[AM05] ordered RhIn0.25Al0.75 in P4/mmm, No. 123: N(E) within ~0.2 eV of EF = 0.348 states/eV per atom
[LDA] PtGe3Ni2Si3 in Amm2, No. 38, pressurized to 4 GPa (remark: doubtful): N(E) within ~0.2 eV of EF = 0.384 states/eV per atom
[HSE06] CoPdNi4 in C2/m, No. 12, [100] axis strained uniaxially by -3% (remark: doubtful: the cells may be in different spin or electronic states, so their differences needn't come from the stated change): N(E) within ~0.2 eV of EF = 0.310 states/eV per atom, DOS spin polarization near EF = -32.80 %, maximum local spin moment = 2.107 μB
[LDA] TiMoNiAl5 in Pmm2, No. 25: N(E) within ~0.2 eV of EF = 0.571 states/eV per atom
[PBEsol] Mo2RhNi in P4/mmm: N(E) within ~0.2 eV of EF = 0.889 states/eV per atom, Fermi-surface average of vF = 3.937 10⁵ m/s, G_VRH = 134.5 GPa, Young's modulus (Voigt–Reuss–Hill average) = 347.4 GPa, second-order elastic constant C11 = 525.4 GPa, second-order elastic constant C12 = 109.0 GPa
[GAM] Co4InSn2Sb in I4/mmm, No. 139: N(E) within ~0.2 eV of EF = 0.835 states/eV per atom
[LDA] Sc2Ru3Co in R-3m, No. 166: N(E) within ~0.2 eV of EF = 0.943 states/eV per atom, G_VRH = 64.23 GPa, Young's modulus (Voigt–Reuss–Hill average) = 175.2 GPa, second-order elastic constant C11 = 321.1 GPa, second-order elastic constant C12 = 200.0 GPa, second-order elastic constant C13 = 141.4 GPa
[HSE06] ScIrCoGe in F-43m, No. 216: N(E) within ~0.2 eV of EF = 0.256 states/eV per atom, DOS spin polarization near EF = 66.31 %, maximum local spin moment = 1.581 μB
[LDA] Fe2Si in P-3m1, No. 164, +1% equibiaxial strain in (0001), other strain components zero: N(E) within ~0.2 eV of EF = 0.641 states/eV per atom, DOS spin polarization near EF = 38.82 %, maximum local spin moment = 2.408 μB, magnetocrystalline anisotropy energy (MAE, easy axis positive) = -0.053 meV atom⁻¹, MAE per unit volume (positive for easy-axis anisotropy) = -0.830 MJ/m³, orbital magnetic moment μL of the most magnetic species = 0.012 μB
[r2SCAN] Re6IrCo in P4/mmm, No. 123, in the Mn6IrCo lattice: N(E) within ~0.2 eV of EF = 0.577 states/eV per atom
[r2SCAN+SOC] V2IrRh in Cmmm, No. 65: N(E) within ~0.2 eV of EF = 0.544 states/eV per atom
[r2SCAN] Y4As3 in R-3m, No. 166, pressurized to 4 GPa: N(E) within ~0.2 eV of EF = 0.395 states/eV per atom
[AM05] InGa2 in I4/mmm, No. 139, [100] axis strained uniaxially by +3% (remark: doubtful: the k-mesh, or the interpolation on it, may be too coarse): N(E) within ~0.2 eV of EF = 0.395 states/eV per atom, Fermi-surface average of vF = 11.85 10⁵ m/s
[HSEsol] Sr2Mn4PbSi3 in Amm2, No. 38, in the Sr2Mn4Si3Ge lattice: N(E) within ~0.2 eV of EF = 0.388 states/eV per atom, DOS spin polarization near EF = 1.85 %, maximum local spin moment = 3.495 μB
[vdW-DF-cx] V2NiRh in Cmcm, No. 63: N(E) within ~0.2 eV of EF = 1.096 states/eV per atom
[SCAN+rVV10] AgCuBi in I4/mmm, No. 139: N(E) within ~0.2 eV of EF = 0.413 states/eV per atom
[optB88-vdW] Au4CuBi4 in I-42m, No. 121: N(E) within ~0.2 eV of EF = 0.469 states/eV per atom
[PBEsol] Hf3InP in Cmcm, No. 63, +2.4% strain along [010], no Poisson relaxation: N(E) within ~0.2 eV of EF = 0.710 states/eV per atom, strain energy = 5.358 meV atom⁻¹, uniaxial stress (tension positive) = 3.531 GPa
[HSE06] MgNi2Al in P63/mmc, No. 194: N(E) within ~0.2 eV of EF = 0.389 states/eV per atom, G_VRH = 46.43 GPa, Young's modulus (Voigt–Reuss–Hill average) = 120.8 GPa, energy relative to the P4/mmm phase = 123.6 meV atom⁻¹, ν_VRH = 0.301, longitudinal sound speed in the polycrystalline material = 5.678 km/s
[PBEsol] A15 Mo3Pt in Pm-3n, No. 223, (001) plane strained biaxially by -1%: N(E) within ~0.2 eV of EF = 0.995 states/eV per atom, strain energy = 5.725 meV atom⁻¹, average in-plane stress (σxx + σyy)/2 (tensile > 0) = -6.030 GPa
[LDA+SOC] NiAs-type TiTe in P63/mmc, No. 194: N(E) within ~0.2 eV of EF = 0.816 states/eV per atom
[PBEsol] Co4N3 in I4/mmm, No. 139: N(E) within ~0.2 eV of EF = 0.953 states/eV per atom
[r2SCAN+rVV10] 3R-TaS2: N(E) within ~0.2 eV of EF = 0.744 states/eV per atom, Fermi-surface average of vF = 2.707 10⁵ m/s
[v2-sregTM] PuGa in Pm-3m, No. 221: N(E) within ~0.2 eV of EF = 2.574 states/eV per atom, Fermi-surface average of vF = 1.626 10⁵ m/s, DOS spin polarization near EF = 69.59 %, maximum local spin moment = 5.176 μB